Computed values

Within DFT (r2SCAN), InAsO3 (space group Pnma, orthorhombic) (temperature: 300) is found to have a lattice thermal conductivity along the c axis at 300 K (BTE, r2SCAN) of 8.60 W m⁻¹ K⁻¹ and a r2SCAN isotope effect P = (κ_pure − κ_nat)/κ_nat on the lattice thermal conductivity at 300 K of 0.28 %.
Al2GaP3 (space group P3m1, trigonal) (temperature: 300) was studied in r2SCAN+rVV10, where its lattice thermal conductivity along the c axis at 300 K (BTE, r2SCAN) equals 37.64 W m⁻¹ K⁻¹.
ZnMg3Te4 (space group P-43m, cubic) (temperature: 300, grain: 1000) was studied in r2SCAN+rVV10, where its lattice thermal conductivity along the c axis at 300 K (BTE, r2SCAN) equals 11.03 W m⁻¹ K⁻¹.
Within r2SCAN+rVV10, WSrN3 (space group P21/c, monoclinic) (temperature: 300, grain: 20) is found to have a lattice thermal conductivity along the c axis at 300 K (BTE, r2SCAN) of 2.85 W m⁻¹ K⁻¹.
Within DFT (r2SCAN), SrBa4O5 (space group R-3m, rhombohedral) (temperature: 300) is found to have a lattice thermal conductivity along the c axis at 300 K (BTE, r2SCAN) of 2.48 W m⁻¹ K⁻¹.
half-Heusler PtScSb (temperature: 300) was studied in DFT (r2SCAN), where its lattice thermal conductivity along the c axis at 300 K (BTE, r2SCAN) equals 12.10 W m⁻¹ K⁻¹ and its r2SCAN isotope effect P = (κ_pure − κ_nat)/κ_nat on the lattice thermal conductivity at 300 K equals 0.6 %.
Ga2AlN3 (space group Cmc21) (temperature: 300) was studied in DFT (r2SCAN), where its lattice thermal conductivity along the c axis at 300 K (BTE, r2SCAN) equals 127.48 W m⁻¹ K⁻¹.
Within r2SCAN+rVV10, InSbSe (space group Pnma) (temperature: 300) is found to have a lattice thermal conductivity along the c axis at 300 K (BTE, r2SCAN) of 1.36 W m⁻¹ K⁻¹.